formula; space group; case; observed; theory; remark; result
anti-NiAs-type NbN; -; (112̄0) in-plane biaxial strain of +0.5%; unstrained NbN (phase not stated): band gap 0 eV (a metal, no gap); LDA; -; calculated VBM–CBM gap 0.00 eV
LiScCuAl; F-43m; on the lattice of LiScAuAl; -; rev-vdW-DF2; -; lowest ω_opt(Γ) (< 0 if imaginary) 145.1 cm^-1
Y₂In₂Se₅S; Cm; -; -; r2SCAN+D3(BJ); -; "shortest Se nearest-neighbour distance 2.531 Å; longest Se–X distance (X = first-shell neighbor) 2.770 Å"
Ba₂CdTeO₆; R3̄; (0001) in-plane biaxial strain of +1.2%; -; r2SCAN+D3(BJ)-ATM; -; volume 14.8 Å³/atom
NiAl₂; P6̄2m; -; -; LAK; -; DOS near EF (about ±0.2 eV) 0.356 states/eV per atom
K₂NaI₂Br; Immm; -; -; PBEsol; -; "shear modulus (VRH average) 7.23 GPa; Young's modulus E in the Hill approximation 18.53 GPa; highest phonon frequency at q = 0 for the cell used in the calculation 140.4 cm^-1; Poisson's ratio νH in the Hill approximation 0.282; longitudinal wave speed cL in a polycrystal 2.719 km s⁻¹; isotropic aggregate VS 1.499 km s⁻¹"
Ta2AsP; Pmc21; -; -; PET-OMAD-S (machine-learned potential); -; incompressibility 171 GPa
ordered Mg₀.₂₅Cd₀.₇₅Te; I4̄2m; -; -; MS1; -; volume 34.9 Å³/atom
FeRh₄Ge₃; P4/mmm; fixed FeCo₄Ge₃ cell; -; HSEsol; -; calculated VBM–CBM gap 0.00 eV
WNb6Pd; I4/mmm; -; -; PET-MAD-S 1.6 (machine-learned potential); -; lowest ω_opt(Γ) (< 0 if imaginary) 111.3 cm^-1
low cristobalite (SiO₂); -; (100) in-plane biaxial strain of -1%; -; PET-OMat-S (machine-learned potential); -; "energy relative to the unstrained structure 0.422 meV/atom; average in-plane normal stress (+ tensile, − compressive) -0.471 GPa"
Cu₂Se; C2/m; -; -; r2SCAN+D3(BJ); without LO-TO splitting; maximum zone-center phonon frequency (no LO-TO splitting) 238 cm^-1
PbSnSeS; C2/m; -; -; r2SCAN; -; average distance between S and its 6 nearest neighbours 2.971 Å
HfZrSi2; Amm2; -; -; HSE06; -; "DOS near EF (about ±0.2 eV) 0.215 states/eV per atom; average band velocity magnitude at EF 5.670 10⁵ m/s"
PN2F5; P1; at 3 GPa; -; SevenNet-l3i5+D3(BJ) (machine-learned potential); "doubtful: it relaxed to a cell whose proportions differ from the given one's by over 8%; without LO-TO splitting"; maximum zone-center phonon frequency (no LO-TO splitting) 2315 cm^-1
HfAuCu₄; F4̄3m; -; -; WC; -; heat of formation -0.32 eV/atom